Simulation summary

Compound	Space group	System	Method	Remark	Result
Mg_Hf at the 180° domain wall on (100) in polar orthorhombic HfO2 (space group Pca2_1)	-	defect at (0, 0, 0) of the nonpolar prototype cell, charge state -2, one per 51 Å² of a wall that preserves the tetragonal pattern and polar-layer registry	r²SCAN+rVV10	not checked against measurements; the fixed cell favours places midway through a step; uncorrected for its images' field, which can attract the wall	defect binding energy at the domain wall, where positive values favor binding 0.020 eV
reaction [VO(C2H5NO2)(OH)2(H2O)2]⁺ + C2H5NO2 ⇌ [VO2(C2H5NO2)2(H2O)]⁺ + 2 H2O in water	-	ligand, in any protonation state: glycinate	ωB97M-V/SMD//B3LYP-D4 with 12 explicit outer waters plus a DLPNO-CCSD(T) correction found without them	not checked against measurements, and ωB97M-V/SMD's mean absolute error on binding constants is 2.5 log units	decadic logarithm of K_eq at 25 °C 7.2
Pca2₁ HfO2 with 6.25% Al on cation sites and 3.12% H on anion sites	-	fully relaxed, one Hf30Al2O62H2 SQS, uniform shift-across (SA) switching path through Pbcm, O passing through the cation planes	r²SCAN+rVV10	not checked against measurements	switching barrier E_b 169.6 meV per formula unit; reaction energy of polarization switching, E_final − E_initial, without dopant rearrangement 38.6 meV per formula unit; c-axis spontaneous polarization, half the polarization change on switching 73.9 μC cm⁻²
hydroxylated (001) face of monoclinic-phase HfO2 bearing 7.6 bridging OH groups per square nanometer	-	F atom (bonded to Mo; F-Mo 1.85 Å; one of 3 alike) of intact adsorbed MoF6, surface coverage 0.95 nm⁻²	r²SCAN ΔSCF on r²SCAN+rVV10 geometries	not checked against measurements; at best metastable, as a reacted form is lower	F 1s CLS in the initial-state approximation, relative to F bonded to Mo in isolated MoF6 molecules -2.11 eV
otherwise unpassivated Si(001)-(2×1) with Ge in the topmost layer	-	reaction SiH2Cl* → SiHCl* + H* (decomposition of an adsorbed fragment; the group's H moves to a surface Ge atom that is two bonds from its site) at the two atoms of one dimer (Ge-SiH2Cl and Ge-Cl), lateral cell area of 2.36 nm²	HSE06-D3(BJ)//r²SCAN+rVV10	not checked against measurements; the reference surface relaxed to a lower form	reaction energy 0.98 eV; energy of reaction to the product, lowest-energy site found -0.26 eV
4H-SiC	P63mc	F on C's site next to a vacancy of C, on the hexagonal site of C and the quasi-cubic site of C, net spin 0 μB at charge +1 and 1 μB at charge 0, in a metastable form at charge 0	HISS	it has rearranged away from the named sites; such values missed their lab check	lattice relaxation energy in charge state +1, starting from the relaxed structure of charge state 0 0.55 eV; Huang–Rhys factor in charge state +1, starting from the geometry of charge state 0 11; ħΩ (charge +1, +1/0 configuration coordinate) 46 meV; lattice relaxation energy in charge state 0, starting from the relaxed structure of charge state +1 0.51 eV; Huang–Rhys factor in charge state 0, starting from the geometry of charge state +1 9.6; ħΩ (charge 0, +1/0 configuration coordinate) 48 meV
monoclinic zirconium(IV) oxide	-	O-site As (As_O), at the O site with 3 Zr neighbors (average distance 2.09 Å), spin moment 1 μB in the +6 charge state and 0 μB in the +5 charge state, with the +5 charge state in a metastable structure	HISS	it has rearranged away from the named sites; one charge is never the lowest (negative U); an unsure charge correction; such barriers missed their lab check, and real ones can be far lower	classical barrier to electron trapping by the defect in charge state +6, from configuration-coordinate curves 1.80 eV; Marcus activation energy for electron capture by the defect in charge state +6 1.40 eV
H-decorated V_N near the interface between Si3N4 and the polar GaN surfaces	-	a-Si3N4/GaN(000-1) N-face, interface 2, 1.4 Å into the a-Si3N4	HSE06	one site in one model	net spin magnetic moment in charge state 0 0.00 μ_B; nearest-neighbor distance of the H atom, to Si, charge state 0 1.472 Å; IAO charge of the H atom, charge state 0 -0.21 e
Mo on Si's site near the interface of amorphous SiO2 on monolayer MoS2	-	6.9 Å into the amorphous SiO2 from interface 2, at a site bonded to 4 O, Fermi level at the VBM of monolayer MoS2, against bcc Mo and Si	HISS	one site in one model; a hybrid's energy for a metal is a doubtful reference; not checked against measurements	E_f (q = +1) 4.33 eV; E_f (q = 0) 4.67 eV
atomic Cl adsorbed on Si-terminated CoSi2(111) precovered with 5.4 CH3 per nm²	-	1.12 nm² cell	RPBE//rev-vdW-DF2	the same calculation in rev-vdW-DF2 missed its lab check on clean surfaces; the surface itself rearranges; the layer rearranges into a lower form than its reference	adsorption energy E_ads (negative = bound) -3.24 eV; E_ads − E_ads(clean surface), positive if weaker -0.49 eV
zinc blende ZnS	F-43m, no. 216	S-site Bi (Bi_S)	DD-RSH-CAM	-	distance between Bi and its nearest neighbor Zn in the 0 charge state 2.55 Å; Bi displacement from the ideal lattice site, charge state 0 0.04 Å
the reaction MoH2Cp2* → MoHCp2* + H* on Mo(110) precovered with 4.6 H per nm²	-	1.75 nm² cell	optB88-vdW//rev-vdW-DF2	the same calculation in rev-vdW-DF2 missed its lab check on clean surfaces' barriers; an adsorbate's ring lies on the surface, and has nearly left its metal	barrier height from the adsorbed reactant to the transition state 0.11 eV
gaseous Mo(NH2)2Cl2	-	-	ωB97M-V//ωB97X-D3(BJ)	-	E(singlet) − E(triplet) 17.9 kJ mol⁻¹
an O vacancy with added H near the interface of amorphous Hf0.5Zr0.5O2 on amorphous SiO2	-	1.2 Å into the amorphous Hf0.5Zr0.5O2 from interface 1	HSE06	one site in one model	net spin magnetic moment in charge state +1 0.00 μ_B; nearest-neighbor distance of the H atom, to Hf, charge state +1 2.023 Å; IAO charge of the H atom, charge state +1 -0.33 e
gallium sesquioxide (Ga2O3)	R-3c, no. 167	corundum-type, [10-10] tensile loading, remaining stresses kept at zero	r2SCAN	-	tensile stress (true) at 12.5% extension 16.3 GPa
Nb2O5 (amorphous)	-	reaction Nb-O + NH3 → Nb-NH2 + H-O of one molecule with one Nb-O bond, one bond chosen for a low-lying TS, d(Nb–O) = 3.39 Å, ∠Nb–O–Nb = 113° and 134° from this bond, 5 O on the attacked Nb, 2 Nb on the leaving O	r²SCAN+rVV10	barely checked against measurements; a learned potential made the glass; other bonds change too; probably about 0.2 eV too low, to judge by coupled cluster on molecules; the search is unsure in glasses with a metal; the attacked bond doesn't fully break; counted from a lower form of the glass	saddle-point energy (isolated molecule + pristine glass taken as zero) -0.13 eV
surface obtained by adding 1.0 Cl atoms per nm² to bare Cu(100)	-	recoil ejection of CuCl from the surface, whole CuCl group kicked away from the surface along its normal, ligands shared with neighbours included, 8 Cu-Cu and 3 Cl-Cu surface bonds, Cu 1.67 Å below the topmost atom, 1.01 nm² slab cell at 0 K, single trajectory, 5.193 eV recoil	r²SCAN molecular dynamics	-	change in potential energy ΔU at t = 16.71 fs 0.62 eV; change in potential energy ΔU at t = 34.89 fs 1.51 eV; change in potential energy ΔU at t = 54.19 fs 2.14 eV; change in potential energy ΔU at t = 80.81 fs 3.14 eV; change in potential energy ΔU at t = 107.09 fs 3.61 eV; change in potential energy ΔU at t = 142.27 fs 3.99 eV
saddle point for the gas-phase ZrH2Cl2 + SiH4 → ZrH3Cl + SiH3Cl ligand-exchange reaction	-	reaction path with spin multiplicity 1	ωB97X-D3(BJ)	-	length of the forming Si–Cl bond 2.30 Å; Si–Cl Mayer bond order (forming bond) 0.71
α-quartz SiO2(10-10) with 7.6 vicinal silanols per nm²	-	etch step (*O)3SiF + HF(g) → (*O)2SiF2 + *OH (HF breaking the Si-O back bond, with a neighbouring group of the surface as the proton's relay), 1.31 nm² cell	r²SCAN+rVV10	-	ZPE(TS) − ZPE(adsorbed reactant) 0.00 eV; ZPE correction to E_TS (referenced to the separated reactants) 0.09 eV; zero-point energy term in the adsorption energy of the pre-reaction complex 0.09 eV; ΔZPE_rxn (separated reactants → product) 0.10 eV
HNMe2 adsorbed on TiN(111), with a full layer of F in the places of the next N	-	coverage 1.08 per nm², intact	r²SCAN+rVV10	an idealized termination	sum of the net atomic Bader charges over the adsorbate 0.05 e; ΔΦ -0.49 eV
sapphire (aluminum(III) oxide)	-	complex formed by Al-site C and Al-site Ca (C_Al–Ca_Al), charge +1, spin 1/2, about C1 symmetry, nucleus: Ca with 6 O at 2.08 to 2.34 Å, part of the defect, 2.08 Å from the atom with the most spin	DD-PBE0 on HSE06 geometries	a lower, rearranged state exists; the isotropic part lacks core polarization	isotropic hyperfine coupling constant a_iso of ⁴³Ca -18.7 MHz; anisotropic ⁴³Ca hyperfine constant b (A∥ = a + 2b) -4.47 MHz
ordered Ga0.75Al0.25P	P-43m, no. 215	Ga-site Na (Na_Ga), atomically ordered alloy	DD-RSH-CAM	-	PL FWHM (300 K, electron capture, initial charge -1) 0.33 eV
additional zirconium atom in the amorphous HfO2 matrix	-	E_F − E_VBM = E_g/2	HSE06 on r²SCAN geometries	not checked against measurements; a learned potential made the glass	charge state with the lowest formation energy 4 e
adsorbate-free Rh(111) surface	-	ordered monolayer of the carboxylic acid C3H6O2 (R-COOH → RCOO* + ½ H2, R = ethyl), coverage 4.02 molecules nm⁻², 1 per surface cell	rev-vdW-DF2	not checked against measurements	ΔE_rxn per molecule (vs uncoated surface + gas, negative if favourable) -1.02 eV; reaction energy per unit area relative to the uncoated surface and gas-phase molecules (negative = favorable) -4.1 eV/nm²; work function Φ of the uncoated substrate 5.46 eV
wurtzite Al0.86B0.14N(0001) capacitor with short-circuited Al(111) electrodes	-	single-domain ordered-alloy slab with 8 cation planes, minority cations forming zigzag chains, fcc aluminum strained to fit the slab, atomically abrupt interfaces	TASK on r²SCAN+rVV10 geometries	the same calculation in r2SCAN+rVV10 missed its lab check; the electrode is strained by up to 5.2%; an electrode reconstructed; includes any change in the interface's bonding	change in electron Schottky barrier height on polarization reversal (P away from minus toward the electrode) -0.07 eV
Ir(Me-amd)(CO)2 adsorbed on Ir(111) precovered with 6.2 CN per nm²	-	1.61 nm² cell, Me-amd: N,N'-dimethylacetamidinate	r²SCAN+rVV10//rev-vdW-DF2	the same calculation in rev-vdW-DF2 missed its lab check on clean surfaces; the layer rearranges into a higher form than its reference, and a lower one may exist; the search may have missed a lower arrangement of the layer	adsorption energy E_ads (negative = bound) -3.69 eV
reaction Sc(Cp)* → Sc(cyclo[CCHCHCHCH])* + H* on Al/Sc-terminated Al3Sc(111) precovered with 6.9 Sc per nm²	-	lateral cell area: 1.16 nm²	r²SCAN+rVV10//rev-vdW-DF2	the same calculation in rev-vdW-DF2 missed its lab check on clean surfaces' barriers; may include the slab's own magnetism; the program warned about an electronic state	barrier height from the adsorbed reactant to the transition state 0.49 eV; activation barrier for the back reaction starting from separately adsorbed products 1.41 eV
amorphous indium zinc oxide with an atomic In:Zn ratio of 1:3	-	Zn atom (with a share of the trapped electrons; neighbours O at 1.92, 1.95 and 2.33 Å; nearest metal In at 2.51 Å; 2.68 Å from the defect) at interstitial H (charge -1; as a hydroxyl; nearest metals Zn at 2.5 Å, Zn at 2.6 Å, Zn at 2.7 Å, Zn at 2.7 Å and In at 2.9 Å)	r²SCAN ΔSCF	not checked against measurements; a learned potential made the glass; it may ionize in a larger cell; metals trap two of the electrons, and in HSE06 such forms are almost never as stable as charge +1; includes a lasting rearrangement of the glass; without the cell's charged background, about 0.2 eV higher per unit of positive charge	Zn 2p chemical shift in binding energy, referenced to the average of all Zn sites in the defect-free film 0.23 eV
H3PO4-assisted hydrolysis of the Si–O bond in the SiGe cluster model SiH(GeH3)2-OH in aqueous solution	-	associative attack at 1 molar etchant, with 3 more water molecules included explicitly	ωB97M-V/SMD//B3LYP-D4	this method missed its lab check	G(reactant complex) − G(separated reactants) at 25 °C 18.9 kJ mol⁻¹; Gibbs free energy of the first transition state (Si-O bond formation and 2 H transfers) relative to the separated reactants at 25 °C 66.7 kJ mol⁻¹; Gibbs free energy of the intermediate (adduct) relative to the separated reactants at 25 °C 65.9 kJ mol⁻¹; ΔG of the product complex vs. separated reactants (25 °C) 22.4 kJ mol⁻¹
pristine InP(110)	-	reaction Ga(C2H5)3(g) → Ga(C2H5)2* + C2H5* (dissociative adsorption; Ga(C2H5)2 goes to the P atom and C2H5 to the In atom) at two bonded surface atoms (bare In and bare P), lateral cell size 1.47 nm²	transition-state theory on rev-vdW-DF2//r²SCAN+rVV10	r2SCAN+rVV10 missed its lab check on barriers; a higher saddle may lie on the way	log10(k/s⁻¹) from the adsorbed state at 400 °C 8.8; log10(k/s⁻¹) from the adsorbed state at 550 °C 9.4; log10(k/s⁻¹) from the adsorbed state at 700 °C 9.8
gaseous Nb(SH)5	-	name: pentakis(sulfanyl)niobium	G0W0@ωB97X-D3(BJ)//ωB97X-D3(BJ)	not checked against measurements	binding energy of occupied level 13, counted from the highest, with levels of like energy grouped 22.9 eV
SnF4(001)	-	reaction Sn(CH3COO)3* + F* + CH3COOH(g) → Sn(CH3COO)4* + HF(g) at a top Sn atom (originally bonded to 6 F), 1.65 nm² cell	r²SCAN+rVV10	not checked against measurements	reaction energy of ligand uptake -0.10 eV